r²SCAN gives the nitrogen 1s core state in beta-NaFeO2-type MgN2Si (reference: TiN, in space group 225) a binding energy below the valence band edge of 395.22 eV, a core-level shift of -1.95 eV, an initial-state component of the XPS chemical shift of -3.61 eV and a core-level shift due to final-state effects of 1.66 eV.
r²SCAN predicts that the oxygen 1s core state in Ca3O6W (space group P21/c) (reference: IrO2, in space group 136) has a binding energy below the valence band edge of 527.68 eV, a core-level shift of -2.32 eV, an initial-state component of the XPS chemical shift of -3.84 eV and a core-level shift due to final-state effects of 1.52 eV.